Calculated properties

Within r2SCAN+U, scaled to measurement, CaZn2F6 (#60) (ion: Mn2+, site: Zn) is found to have an energy of Mn²⁺'s emission from r2SCAN+U of 2.057 eV.